Computed values

| Crystal | Symmetry | Method | Result |
|---|---|---|---|
| CrCo₂O₆ | P3̄1m | r2SCAN | largest atomic magnetic moment 1.78 μ_B; magnetisation μ0M 0.00 T; magnitude of the spin polarisation P at the Fermi energy 100 %; lowest energy among non-FM spin configurations, referenced to FM 168.7 meV per magnetic atom |
| MnLiN | R3̄m | r2SCAN | largest atomic magnetic moment 3.47 μ_B; magnetisation μ0M 0.00 T; lowest energy among non-FM spin configurations, referenced to FM -912 meV per magnetic atom |